PBEsol ΔSCF on r2SCAN+rVV10 geometries gives a surface Hf atom (bonded to 6 O, and to O of the adsorbate; 1.1 Å below the adsorbate-free surface's top heavy atom) beside intact adsorbed MoO2Cl2 on hydroxylated monoclinic HfO₂(001) surface (7.6 bridging OH/nm²) (areal coverage of 0.95 per square nanometer) (remark: its lab check passed, but had no case like this; less sure for a transition metal in a compound) a core-level Hf 4f7/2 binding-energy shift (relative to the substrate's own line) of 0.36 eV.